Calculated properties

crystal, symmetry, functional, calculated band-gap energy [eV]
Al3AuCu2Zr3, "P-62m, no. 189", HSE, 0.00